Calculated properties

NH3 adsorbed on Ru(0001) precovered with 2.0 tmm per nm², 1.02 nm² cell, tmm: trimethylenemethane by rev-vdW-DF2 => shortest N–Ru bond length between adsorbate and surface 2.21 angstrom, N–H bond distance in the adsorbate 1.03 angstrom